First-principles data

monoclinic PdPtSe4 (P2/m) was studied in HSE06, where its theoretical band gap with spin-orbit coupling equals 0.00 eV.